Simulation summary

Q: What does r²SCAN give for Ru substituting for Co (site 2 of 2) in Co2Si [Pnma] (1 in 16)?
A: The DOS within ~0.4 eV of E$_F$ is 0.694 states/eV per atom, the near-E$_F$ spin polarization is -27.59 %, the net spin magnetisation per cell is 11.34 Bohr magnetons and the maximum local spin moment is 1.048 Bohr magnetons.

Task: estimate the HSE06 result for ZrZnInAl [Pmmm].
Answer: DOS within ~0.4 eV of E$_F$ 0.227 states/eV per atom

Q: What does MS-PBEl give for the point defect V$_\text{Zr}^{×}$ in ZrPd$_2$Si$_2$ [#139] (supercell size: 25 atoms)?
A: The DOS within ~0.4 eV of E$_F$ is 0.546 states/eV per atom.

Task: estimate the HSE06 result for the point defect Pt$_\text{Nb}^{×}$ in Nb$_2$PtNi [#123] (supercell size: 32 atoms).
Answer: DOS within ~0.4 eV of E$_F$ 0.535 states/eV per atom